Computed values

## BaPd (space group Fm-3m)
r2SCAN+rVV10 results
total magnetic moment per atom: 0.00 Bohr magnetons per atom

## Ca2Hf3S8 (space group Pbam)
r2SCAN meta-GGA results
total magnetic moment per atom: 0.00 Bohr magnetons per atom

## Ni3Ir2Zn4GeSb (space group P3m1)
r2SCAN meta-GGA results
remark: the magnetic order is undecided
total magnetic moment per atom: 0.00 Bohr magnetons per atom

## Mn3(PO4)2 (space group P2_1/c)
HSE06 hybrid DFT results
total magnetic moment per atom: 0.00 Bohr magnetons per atom

## Li2Mg3BeIn2Te8 (space group P-4)
r2SCAN+rVV10 results
total magnetic moment per atom: 0.00 Bohr magnetons per atom

## LuScPd (space group Pnma)
r2SCAN meta-GGA results
total magnetic moment per atom: 0.00 Bohr magnetons per atom

## RbHfON (space group P4/nmm)
r2SCAN+rVV10 results
total magnetic moment per atom: 0.00 Bohr magnetons per atom

## FeGa3O6 (space group P-1)
r2SCAN+U results
total magnetic moment per atom: 0.00 Bohr magnetons per atom